DFT results

* NbV3S4Se4 [P3m1, No. 156]: PBE+D3(BJ) calculated band gap E_g 0.00 eV
* B2 VRu [Pm-3m]: r2SCAN meta-GGA average DOS within approximately ±0.2 eV of the Fermi level 0.993 states/eV per atom, average electron speed at the Fermi level 4.209 10⁵ m/s, spin polarization around the Fermi energy 71.21 %, largest single-site spin moment (m_max) 0.956 μ_B
* L12 PdAu3: SevenNet-l3i5 (machine-learned potential) average volume per atom 17.4 Å³ per atom
* TaNbN2 [P-6m2], -1.2% biaxial strain in the (0001) plane: DFT (PBEsol) average volume per atom 10.4 Å³ per atom